Calculated properties

1. otherwise adsorbate-free AlN(10-10) surface, reaction Mg(C5H5)2(g) + NH2* → NH(MgC5H5)* + C5H6(g) (exchange with a surface group; the two bonds swap partners) at a surface Al atom, H adsorbed on a neighbouring N atom, 1.23 nm² slab cell: RPBE//r²SCAN+rVV10 (remark: not checked against measurements; a higher saddle may lie on the way; a lower path may exist; crowded by its periodic images) transition-state energy (relative to the separated reactants) 1.24 eV, reverse barrier (from the adsorbed products) 0.08 eV
2. non-crystalline Si$_{2}$N$_{2}$O with functional groups at areal densities of 1.7 nm⁻² (NH$_{2}$), 3.4 nm⁻² (OH) and 3.4 nm⁻² (NH), etch step (*NH)2(*O)SiF + HF(g) + HF(g) → (*NH)(*O)SiF2 + *NH2 + HF(g) (HF breaking the Si-N back bond, with a second HF as the proton's relay), reactant geometry at the Si center: r(Si-F) = 1.59 Å, r(Si-O) = 1.64 Å, r(Si-N) = 1.69, 1.71 Å, the 1.71 Å bond dissociates, in-plane cell area 1.18 nm²: HSE06-D3(BJ)//r²SCAN+rVV10 (remark: r2SCAN+rVV10 missed its lab check on barriers; a higher saddle may lie on the way; its edge-sharing tetrahedra may be unusually reactive; one patch of a glass that a learned potential made; one site of one small amorphous model; the saddle covers only a later part of the step; the saddle covers only part of the step; the surface is metastable, as it has a lower form) transition-state energy (relative to the separated reactants) -0.69 eV, reverse barrier (from the adsorbed products) 0.81 eV
3. hydroxylated anatase-phase TiO$_{2}$ (001), terminal OH site density 4.7 per nm², reaction O-H* + TiCp(NMe2)3 → O-Ti(NMe2)3* + CpH (first ligand exchange), surface supercell of 1.28 nm²: rev-vdW-DF2//r²SCAN+rVV10 (remark: r2SCAN+rVV10 missed its lab check on barriers; a barrierless path may exist; a lower path may exist) transition-state energy (relative to the separated reactants) 0.35 eV
4. β-Si$_{3}$N$_{4}$(0001) surface with 6.0 NH$_{2}$/nm² and 6.0 NH/nm², reaction N-SiH(NMe2)2* + NH2 → N-SiH(NH2)(NMe2)* + NMe2 (ligand's substitution by a radical; following N-H* + SiH(NMe2)3 → N-SiH(NMe2)2* + HNMe2; the grafted Si is bonded to one NH of the surface), surface supercell of 1.50 nm²: HSE06-D3(BJ)//r²SCAN+rVV10 with a ωB97M-V cluster correction (remark: not checked against measurements; a barrierless path may exist) transition-state energy (relative to the separated reactants) 0.10 eV, reverse barrier (from the adsorbed products) 1.05 eV
5. NH$_{2}$/H-terminated Si(100)-(2×1) (one of each per dimer, all NH$_{2}$ on one side of the row), etch step (*Si)2(*SiH)Si(NH2) + HBr(g) → (*Si)2SiBr(NH2) + *SiH2 (HBr breaking the Si-Si dimer bond), in-plane cell area of 1.18 nm²: RPBE//r²SCAN+rVV10 (remark: r2SCAN+rVV10 missed its lab check on barriers; a higher saddle may lie on the way) transition-state energy (relative to the separated reactants) 0.92 eV, reverse barrier 1.13 eV
6. low-density non-crystalline SiO$_{2}$, reaction Si-O + NH3 → Si-NH2 + H-O of one molecule with one Si-O bond, minimum from a search over such bonds: r²SCAN on r²SCAN+rVV10 geometries (remark: barely checked against measurements; the glass is a bond-switching model; probably about 0.2 eV too low, to judge by coupled cluster on molecules) transition-state energy (relative to the free gas and the empty glass) 0.76 eV
7. amorphous La$_{2}$Si$_{2}$O$_{7}$ network, reaction Si-O + H2 → Si-H + H-O of one molecule with one Si-O bond, minimum from a search over such bonds: rev-vdW-DF2 on r²SCAN+rVV10 geometries (remark: barely checked against measurements; a learned potential made the glass; probably about 0.2 eV too low, to judge by coupled cluster on molecules; the search is unsure in glasses with a metal; the attacked bond doesn't fully break) transition-state energy (relative to the free gas and the empty glass) 1.30 eV
8. amorphous Si$_{4}$O$_{5}$N$_{2}$ network, reaction Si-N + HCl → Si-Cl + H-N of one molecule with one Si-N bond, for one 1.62 Å Si–N bond chosen for its low-energy transition state, attacked Si coordinated by 4 N, leaving N by 2 Si, Si–N–Si angle 142°: rev-vdW-DF2 on r²SCAN+rVV10 geometries (remark: barely checked against measurements; a learned potential made the glass; probably about 0.2 eV too low, to judge by coupled cluster on molecules; the attacked bond doesn't fully break) transition-state energy (relative to the free gas and the empty glass) -0.34 eV
9. amorphous GeSe network, reaction Ge-Ge + H2 → Ge-H + H-Ge of one molecule with one Ge-Ge bond, at one 2.52 Å bond picked as typical, with the attacked Ge bonded to 4 Ge, and the leaving Ge to 2 Se and 2 Ge at angles of 85°, 114° and 120° to the bond: r²SCAN on r²SCAN+rVV10 geometries (remark: barely checked against measurements; a learned potential made the glass; other bonds change too; probably about 0.2 eV too low, to judge by coupled cluster on molecules; the highest of 3 saddles) transition-state energy (relative to the free gas and the empty glass) 1.48 eV, activation barrier (from the molecule's lowest state beside the bond) 1.23 eV
10. amorphous SiOCN network in which 11% of the atoms are hydrogen (simulation cell Si$_{40}$O$_{40}$N$_{18}$C$_{10}$H$_{14}$), reaction Si-O + CH3OH → Si-OCH3 + H-O of one molecule with one Si-O bond, for one representative 1.62 Å Si–O bond, attacked Si coordinated by 2 O and 2 N, leaving O by 2 Si, Si–O–Si angle 130°: rev-vdW-DF2 on r²SCAN+rVV10 geometries (remark: barely checked against measurements; the glass is a bond-switching model; probably about 0.2 eV too low, to judge by coupled cluster on molecules) transition-state energy (relative to the free gas and the empty glass) 2.45 eV, activation barrier (from the molecule's lowest state beside the bond) 2.49 eV
11. amorphous Ta$_{2}$O$_{5}$ network, reaction Ta-O + CH3OH → Ta-OCH3 + H-O of one molecule with one Ta-O bond, one typical bond, r = 2.03 Å, θ(Ta–O–Ta) = 130°/135° to it, nearest neighbors of attacked Ta: 6 O, of leaving O: 3 Ta: rev-vdW-DF2 on r²SCAN+rVV10 geometries (remark: barely checked against measurements; a learned potential made the glass; other bonds change too; probably about 0.2 eV too low, to judge by coupled cluster on molecules; the search is unsure in glasses with a metal; the attacked bond doesn't fully break) transition-state energy (relative to the free gas and the empty glass) 2.13 eV
12. amorphous silicon oxycarbide with 9% C and no H (modelled as Si42C10O64), reaction Si-O + HBr → Si-Br + H-O of one molecule with one Si-O bond, mean over 3 typical bonds: r²SCAN+rVV10 (remark: barely checked against measurements; the glass is a bond-switching model; probably about 0.2 eV too low, to judge by coupled cluster on molecules; at some sites the attacked bond doesn't fully break) transition-state energy (relative to the free gas and the empty glass) 1.87 eV, activation barrier (from the molecule's lowest state beside the bond) 2.31 eV